Computed values

Compound	Space group	System	Functional	Remark	Result
In-Zn-O in the amorphous phase (In:Zn at. ratio 1:3)	-	Zn atom (bonded to 4 O; 3.19 Å from the defect) at an O vacancy holding one H (charge +1; as H on metal; the missing O was bonded to 1 In and 3 Zn; nearest metals Zn at 2.0 Å, Zn at 2.0 Å, In at 2.4 Å, Zn at 2.4 Å and Zn at 3.2 Å)	HSE06 on r²SCAN geometries	such values missed their lab check; a learned potential made the glass	zinc-67 quadrupolar coupling C_Q 21.4 MHz
indium gallium zinc oxide InGaZnO₄	P2/m, no. 10	In monovacancy neighboring a N dopant on an O site (V_In–N_O), Ga and Zn ordered in rows, charge 0, spin 1, on the In site with 6 O at a mean 2.19 Å and the O site with 1 Ga and 3 In at a mean 2.15 Å, about C1 symmetry, nucleus: O with 1 N at 1.23 Å, part of the defect, 1.23 Å from the atom with the most spin	r²SCAN on HSE06 geometries	-	CQ(¹⁷O) -5.79 MHz; net spin within the atom's Voronoi cell 0.834 electrons
H-terminated 4H-SiC(0001) (one H per surface Si atom)	-	reaction Si-H* + Hf(NMe2)4 → Si-NMe2* + HfH(NMe2)3 (Hf(NMe2)4 = tetrakis(dimethylamido)hafnium), 0.98 nm² supercell	optB88-vdW//r²SCAN+rVV10	not checked against measurements; on the hexagonally stacked one of this polytype's two terraces; the gaseous product is hardly bound there	energy of the adsorbed products relative to the separated reactants 1.20 eV
bare W(110)	-	S atom (in C6H5S; bonded to C, and to 3 W of the surface) of reacted PhSH (split into C6H5S (on W) and H (on W)), coverage 0.88 per nm²	r²SCAN ΔSCF on r²SCAN+rVV10 geometries	not checked against measurements; other products may be lower	core-level S 2p3/2 binding-energy shift (relative to S bonded to H and C in gaseous PhSH, after adding the adsorbate-free surface's work function) -1.46 eV; initial-state part of the S 2p3/2 shift (relative to S bonded to H and C in gaseous PhSH, after adding the adsorbate-free surface's work function) 1.85 eV; final-state (screening) part of the S 2p3/2 shift (relative to S bonded to H and C in gaseous PhSH, after adding the adsorbate-free surface's work function) -3.31 eV
pristine ruthenium (0001) substrate	-	O atom (bonded to 3 Ru of the surface; one of 2 alike) of reacted RuO4 (split into O2Ru (on Ru) and 2 × O (on Ru)), adsorption density 0.99 nm⁻²	r²SCAN on r²SCAN+rVV10 geometries	other products may be lower	Bader charge on O in the ground state -0.85 e; Bader charge of O with the core hole (hole charge included) -0.64 e; adsorbate Bader electron gain in the core-hole state (overstates charge transfer) 0.83
hydroxylated (101) surface of α-cristobalite SiO₂, 4.9 OH nm⁻², all single silanols	-	reaction O-SiH(NMe2)2* + H2O + H2O → O-SiH(NMe2)(OH)* + HNMe2 + H2O (co-reactant's ligand exchange; following O-H* + SiH(NMe2)3 → O-SiH(NMe2)2* + HNMe2; the grafted Si is bonded to one O of the surface), 1.63 nm² surface cell	transition-state theory on HSE06-D3(BJ)//r²SCAN+rVV10	r2SCAN+rVV10 missed its lab check on barriers; the products lie above the transition state	log10(k/s⁻¹) from the adsorbed state at 100 °C -4.1; log10(k/s⁻¹) from the adsorbed state at 200 °C -1.0; log10(k/s⁻¹) from the adsorbed state at 300 °C 1.0; log10(k/s⁻¹) from the adsorbed state at 400 °C 2.4
hydroxylated β-Ga2O3(010), with 5.8 terminal OH and 5.8 bridging OH per nm²	-	C atom (in C2H6Ga; bonded to 3 H and Ga; one of 2 alike) of the adsorbed product of the step O-H* + GaMe3 → O-GaMe2* + CH4, coverage 0.73 per nm²	HSE06 ΔSCF on r²SCAN+rVV10 geometries	not checked against measurements; the product may have lower forms	C 1s core-level shift relative to C bonded to 3 H and Ga in gas-phase GaMe3 -1.06 eV
wurtzite Ga0.75Sc0.25N with La on 2.08% of the cation sites	-	stress-free, one quasi-random Ga35Sc12LaN48 cell	HSE06	not checked against measurements	c-axis longitudinal speed of sound under open-circuit conditions 7.28 km/s
Al(CH₃)Cl₂ on the Al/Sc-terminated (111) surface of Al₃Sc	-	-	detailed balance with unit sticking on optB88-vdW//rev-vdW-DF2	the same calculation in rev-vdW-DF2 missed its lab check on binding energies	log10 k_des (s⁻¹) at 200 °C -1.0; log10 k_des (s⁻¹) at 300 °C 2.0; log10 k_des (s⁻¹) at 400 °C 4.1
Pca2_1 HfO₂ (100) slab in vacuum (6 cation layers)	-	polar axis [001], NH occupying surface O sites at a coverage of 2 per 25 Å² on each face	HSE06 on r²SCAN+rVV10 geometries	not checked against measurements; sensitive to the arrangement of H; the k-mesh can miss a band edge	E_vac − E_CBM(bulk) averaged over both faces 0.41 eV
amorphous Al₂O₃ film surface with an areal OH density of 7.2/nm²	-	reaction O-H* + MoCl5 → O-MoCl4* + HCl at a full inhibitor layer of HCOOH (bound by HCOOH + OH* → CHO2* + H2O; 4.5 per nm²), 1.11 nm² supercell, gas pressure 10 Pa	transition-state theory on HSE06-D3(BJ)//r²SCAN+rVV10	not checked against measurements; an unconfirmed saddle; one patch of a glass that a learned potential made; other bonds change too; the slab has a lower form; with estimated vibrations	Arrhenius activation energy of the reaction from the adsorbed state at 400 °C 2.13 eV; log10 of the rate constant from the adsorbed state in s⁻¹ at 400 °C -2.7; log10 of the rate constant of the reverse reaction in s⁻¹ at 400 °C 6.6; log10 γ (γ = reaction probability per collision) at 400 °C -10.5
gas-phase reaction GaBr3(PMe3) → GaBr3 + PMe3	-	-	a collision-limit estimate on r²SCAN-D4//PBE0-D3(BJ)	not checked against measurements	upper-limit estimate of log10(k∞ / s⁻¹) at T = 200 °C 1.9; upper-limit estimate of log10(k∞ / s⁻¹) at T = 300 °C 4.9; upper-limit estimate of log10(k∞ / s⁻¹) at T = 400 °C 6.9
amorphous SiO₂ (OH/Si = 1/6, modeled as Si₃₆O₇₅H₆)	-	one CO molecule, most stable site in a single supercell, center 3.06 Å from the nearest unperturbed host atom, shortest guest–host distance d(C–H) = 2.16 Å, static	r²SCAN+rVV10	the glass is a bond-switching model	net molecular charge (Bader) 0.02 e; molecular bond length 1.135 Å; Δr_max of the host atoms 0.96 Å; E_strain (glass) 0.11 eV
perovskite-type SrTiO₃ in which lanthanum replaces 1 of the strontium atoms and aluminum replaces 1 of the titanium atoms in 4 formula units	-	lowest in energy of the configurations sampled, (001) film biaxially strained by 0%, P1 structure, pseudocubic setting a ≤ b	r²SCAN+rVV10	not checked against measurements; for one orientation of the dopants; omits the quantum motion that keeps real SrTiO3 non-polar; includes local shifts around the defects	mean Ti polar displacement along the a axis 0.002 Å; average Ti polar off-centering along b 0.008 Å; c component of the average Ti polar displacement 0.006 Å
gallium arsenide GaAs	F4̄3m, no. 216	Si substituting for As at the Ga core of a 90° Shockley partial, Burgers vector 1/6⟨112⟩, line along ⟨110⟩, glide plane (111), core structure: glide set, with the double-period reconstruction, one defect per 16.0 Å of line	dielectric-dependent r²SCAN hybrid on r²SCAN geometries	the same calculation in r2SCAN missed its lab check in Si; includes the potential of a charged line, which depends on the cell	Eb to the dislocation (Eb > 0 attractive), EF at midgap, q_core = +1, q_bulk = -1 0.05 eV
thermal-mode ALD of NiSi, step 1 Ni(PF₃)₄, step 2 SiH₂Cl₂, on the NiSi(111) growth surface with both Ni and Si in the terminating layer	-	doses: 10 Pa for 2 s then 100 Pa for 10 s, with 5 s purges	a mean-field microkinetic model on RPBE//rev-vdW-DF2 (worse than guessing on published processes)	this model missed its lab check; no growth of NiSi; that may be false, as this functional puts deposition too far uphill	net number of Ni atoms deposited per unit area per cycle at 400 °C 0.00 atoms/nm²; net number of Si atoms deposited per unit area per cycle at 400 °C 0.00 atoms/nm²